Simulation summary

yttrium orthoaluminate perovskite was studied in MACE-MPA-0+D3(BJ) (machine-learned potential), where its ΔE relative to Pm-3m equals -116.5 meV/atom.

GaSb (gallium antimonide) was studied in PBE, where its ΔE relative to Pm-3m equals -295.7 meV/atom.

Within r²SCAN, PbSnO3 (lead metastannate) [P4mm] (remark: doubtful: it includes the strain energy of another functional's geometry) is found to have a ΔE relative to Pm-3m of -17.14 meV/atom.

AgF3Rb [Pm-3m] (starting from the I4/mcm structure) was studied in LDA, where its ΔE relative to Pm-3m equals -1.53 meV/atom, its νH equals 0.378, its longitudinal sound velocity vl (polycrystalline) equals 4.539 km s⁻¹, its transverse elastic wave velocity in the polycrystal equals 2.009 km s⁻¹ and its Debye temperature (elastic) equals 271.2 K.

Within PBEsol, YF3 [R-3c] is found to have a ΔE relative to Pm-3m of 0.15 meV/atom.

rhombohedral lead zirconium oxide [R3m] was studied in LDA, where its ΔE relative to Pm-3m equals -34.86 meV/atom.

Within PET-OMAD-S (machine-learned potential), hexagonal close-packed tin (remark: doubtful: it includes the strain energy of another functional's geometry) is found to have a ΔE relative to Pm-3m of -11.67 meV/atom.

Within PBE, CsPbF3 (cesium lead trifluoride) [Amm2] is found to have a ΔE relative to Pm-3m of -4.38 meV/atom.

tetragonal perovskite strontium hafnate was studied in MACE-MPA-0 (machine-learned potential), where its ΔE relative to Pm-3m equals -28.39 meV/atom.

SrSnO3 (strontium stannate) [P4/mbm] was studied in PBE+rVV10L (remark: doubtful: it includes the strain energy of another functional's geometry), where its ΔE relative to Pm-3m equals -30.50 meV/atom.

Within PBE, cubic BZO (input structure: Amm2 (No. 38)) (remark: doubtful: it includes the strain energy of another functional's geometry) is found to have a ΔE relative to Pm-3m of -0.02 meV/atom.

Within r²SCAN, LaAlO3 [I4/mcm] (remark: doubtful: it includes the strain energy of another functional's geometry) is found to have a ΔE relative to Pm-3m of -1.68 meV/atom.